Calculated properties

Within r2SCAN+U, a neutral V vacancy in BaV4O10 (space group P-1) (V-rich) is found to have a defect formation energy of 6.51 eV.

Within r2SCAN+rVV10, a V_{Zr}^{×} center in ZrSeS (space group No. 11) (under zirconium-rich conditions) is found to have a defect formation energy of 6.96 eV.

Within DFT-r2SCAN, a neutral B vacancy in Mg3BN3 (space group P63/mmc) (B-rich) is found to have a defect formation energy of 5.91 eV.

A V_{Ag}^{×} center in InAgTeSe (space group No. 24) (under silver-rich conditions) was studied in r2SCAN+rVV10, where its defect formation energy equals 0.52 eV.

A V_{N}^{×} center in Ta2PrN4 (space group No. 63) (under nitrogen-rich conditions) was studied in DFT-r2SCAN, where its defect formation energy equals 2.73 eV.

A V_{N}^{×} center in NbScN2 (space group No. 194) (under nitrogen-rich conditions) was studied in DFT-r2SCAN, where its defect formation energy equals 4.47 eV.

Within DFT-r2SCAN, a neutral N vacancy in ScZr2N2 (space group Immm) (N-rich) is found to have a defect formation energy of 4.21 eV.

A V_{O}^{×} center in TiTl2O3 (space group No. 62) (under oxygen-rich conditions) was studied in r2SCAN+rVV10, where its defect formation energy equals 4.58 eV.

A Vac_{V}^{×} center in VIrO5 (space group No. 62) (under vanadium-rich conditions) was studied in r2SCAN+U, where its defect formation energy equals 9.93 eV.

Within r2SCAN+rVV10, a neutral Te vacancy in CdZn4Te5 (space group P3m1) (Te-rich) is found to have a defect formation energy of 2.28 eV.

A V_{Te}^{×} center in ordered In0.5Al0.5Te (space group No. 140) (under tellurium-rich conditions) was studied in r2SCAN+rVV10, where its defect formation energy equals 2.69 eV.

A V_{O}^{×} center in cassiterite (tin dioxide) (under oxygen-rich conditions) was studied in DFT-r2SCAN, where its defect formation energy equals 4.55 eV.

Within DFT-r2SCAN, a V_{Pt}^{×} center in Pt2Mg (space group No. 227) (under platinum-rich conditions) is found to have a defect formation energy of 1.72 eV.

A V_{Sc}^{×} center in X2-scandium oxyorthosilicate (under scandium-rich conditions) was studied in DFT-r2SCAN, where its defect formation energy equals 13.48 eV.

Within DFT-r2SCAN, a V_{O}^{×} center in Ru4Sr3O12 (space group No. 139) (under oxygen-rich conditions) is found to have a defect formation energy of 3.08 eV.

Within DFT-r2SCAN, a neutral N vacancy in ScTi5N4 (space group C2/m) (N-rich) is found to have a defect formation energy of 4.28 eV.

A V_{S}^{×} center in Pt2HgS3 (space group No. 166) (under sulfur-rich conditions) was studied in r2SCAN+rVV10, where its defect formation energy equals 2.45 eV.

A neutral N vacancy in BaTiN2 (space group P4/nmm) (N-rich) was studied in DFT-r2SCAN, where its defect formation energy equals 2.99 eV.

Within DFT-r2SCAN, a neutral Ga vacancy in beta-Ga2O3 (space group C2/m) (Ga-rich) is found to have a defect formation energy of 9.55 eV.

Within DFT-r2SCAN, a V_{Ba}^{×} center in InPt2Ba2 (space group No. 15) (under barium-rich conditions) is found to have a defect formation energy of 2.29 eV.

A neutral Sb vacancy in BiSb3Te6 (space group R3m) (Sb-rich) was studied in r2SCAN+rVV10, where its defect formation energy equals 0.84 eV.

A V_{Ag}^{×} center in CdAg2SiTe2S2 (space group No. 5) (under silver-rich conditions) was studied in r2SCAN+rVV10, where its defect formation energy equals 0.39 eV.

Within DFT-r2SCAN, a Vac_{N}^{×} center in GaV2N MAX phase (under nitrogen-rich conditions) is found to have a defect formation energy of 2.73 eV.

A V_{Sc}^{×} center in orthorhombic perovskite scandium chromite (under scandium-rich conditions) was studied in DFT-r2SCAN, where its defect formation energy equals 9.62 eV.

Within DFT-r2SCAN, a V_{N}^{×} center in Hf3MgN4 (space group No. 139) (under nitrogen-rich conditions) is found to have a defect formation energy of 4.11 eV.

A neutral Ag vacancy in AgZnGaS3 (space group Cm) (Ag-rich) was studied in r2SCAN+rVV10, where its defect formation energy equals 0.78 eV.

A neutral V vacancy in Ca2VO4 (space group Pbam) (V-rich) was studied in r2SCAN+U, where its defect formation energy equals 5.84 eV.

A V_{O}^{×} center in olivine NiMgSiO4 (under oxygen-rich conditions) was studied in r2SCAN+U, where its defect formation energy equals 5.91 eV.

A neutral Sb vacancy in Sb2TeSe2 (space group R-3m) (Sb-rich) was studied in r2SCAN+rVV10, where its defect formation energy equals 0.98 eV.

Within DFT-r2SCAN, a neutral Ta vacancy in LaTaN3 (space group P21/c) (Ta-rich) is found to have a defect formation energy of 6.97 eV.

Within r2SCAN+rVV10, a V_{Cd}^{×} center in CdBa2As2 (space group No. 72) (under cadmium-rich conditions) is found to have a defect formation energy of 1.50 eV.

Within DFT-r2SCAN, a V_{N}^{×} center in TaZr3N2 (space group No. 63) (under nitrogen-rich conditions) is found to have a defect formation energy of 3.64 eV.